reaction MoO2Cl2(g) + Si2Cl6(g) + 6 H2(g) → MoSi2(s) + 8 HCl(g) + 2 H2O(g)
functional: optB88-vdW//rev-vdW-DF2
remark: this method missed its lab check, putting depositions too far uphill
ΔEel for the reaction: 4.38 eV
thermodynamic driving force as ΔG of reaction at 200 °C, each gas at 1 bar: 3.19 eV
thermodynamic driving force as ΔG of reaction at 300 °C, each gas at 1 bar: 2.87 eV
thermodynamic driving force as ΔG of reaction at 400 °C, each gas at 1 bar: 2.56 eV

the reaction Co(iPr-amd)2(g) + 8 O3(g) → Co(s) + 12 CO2(g) + 4 HCN(g) + 15 H2(g), iPr-amd: N,N'-diisopropylacetamidinate
functional: optB88-vdW//rev-vdW-DF2
remark: this method missed its lab check, putting depositions too far uphill
ΔEel for the reaction: -48.19 eV
thermodynamic driving force as ΔG of reaction at 200 °C, each gas at 1 bar: -65.05 eV
thermodynamic driving force as ΔG of reaction at 300 °C, each gas at 1 bar: -67.95 eV
thermodynamic driving force as ΔG of reaction at 400 °C, each gas at 1 bar: -70.87 eV

the reaction WOF4(g) + 3 H2(g) → W(s) + H2O(g) + 4 HF(g)
functional: optB88-vdW//rev-vdW-DF2
remark: this method missed its lab check, putting depositions too far uphill
ΔEel for the reaction: 2.51 eV
thermodynamic driving force as ΔG of reaction at 200 °C, each gas at 1 bar: 2.09 eV
thermodynamic driving force as ΔG of reaction at 300 °C, each gas at 1 bar: 1.92 eV
thermodynamic driving force as ΔG of reaction at 400 °C, each gas at 1 bar: 1.75 eV

the reaction 5 Ni2Al3(s) + Ni(iPr-amd)2(g) → 11 NiAl(s) + 4 AlN(s) + 15/2 C(s) + 17/2 CH4(g), iPr-amd: N,N'-diisopropylacetamidinate
functional: rev-vdW-DF2
remark: this method missed its lab check, putting depositions too far uphill
ΔEel for the reaction: -15.51 eV
thermodynamic driving force as ΔG of reaction at 200 °C, each gas at 1 bar: -20.81 eV
thermodynamic driving force as ΔG of reaction at 300 °C, each gas at 1 bar: -21.74 eV
thermodynamic driving force as ΔG of reaction at 400 °C, each gas at 1 bar: -22.65 eV

reaction Ni(iPr-dad)2(g) → Ni(s) + 8 C(s) + 2 N2(g) + 8 CH4(g), iPr-dad: 1,4-diisopropyl-1,4-diazabutadiene
functional: rev-vdW-DF2
remark: this method missed its lab check, putting depositions too far uphill
ΔEel for the reaction: -4.50 eV
thermodynamic driving force as ΔG of reaction at 200 °C, each gas at 1 bar: -11.27 eV
thermodynamic driving force as ΔG of reaction at 300 °C, each gas at 1 bar: -12.51 eV
thermodynamic driving force as ΔG of reaction at 400 °C, each gas at 1 bar: -13.73 eV

the reaction Sc(Me-amd)3(g) + 13/2 SiCl4(g) → ScSi(s) + 11/2 SiCl2(g) + 3 C2H2(g) + 6 HCN(g) + 15 HCl(g), Me-amd: N,N'-dimethylacetamidinate
functional: r2SCAN+rVV10//rev-vdW-DF2
remark: this method missed its lab check, putting depositions too far uphill
ΔEel for the reaction: 44.77 eV
thermodynamic driving force as ΔG of reaction at 200 °C, each gas at 1 bar: 25.93 eV
thermodynamic driving force as ΔG of reaction at 300 °C, each gas at 1 bar: 22.53 eV
thermodynamic driving force as ΔG of reaction at 400 °C, each gas at 1 bar: 19.14 eV

reaction 1/2 [Cu(Me-amd)]2(g) + 5/2 H2O2(g) → Cu(s) + CH3NC(CH3)NCO(g) + 4 H2O(g), Me-amd: N,N'-dimethylacetamidinate
functional: r2SCAN+rVV10//rev-vdW-DF2
remark: this method missed its lab check, putting depositions too far uphill
ΔEel for the reaction: -7.65 eV
thermodynamic driving force as ΔG of reaction at 200 °C, each gas at 1 bar: -9.25 eV
thermodynamic driving force as ΔG of reaction at 300 °C, each gas at 1 bar: -9.56 eV
thermodynamic driving force as ΔG of reaction at 400 °C, each gas at 1 bar: -9.86 eV

the reaction 2 MoCl5(g) + 10/3 NH3(g) → Mo2N(s) + 7/6 N2(g) + 10 HCl(g)
functional: RPBE//rev-vdW-DF2
remark: this method missed its lab check, putting depositions too far uphill
ΔEel for the reaction: 3.22 eV
thermodynamic driving force as ΔG of reaction at 200 °C, each gas at 1 bar: -1.27 eV
thermodynamic driving force as ΔG of reaction at 300 °C, each gas at 1 bar: -1.99 eV
thermodynamic driving force as ΔG of reaction at 400 °C, each gas at 1 bar: -2.72 eV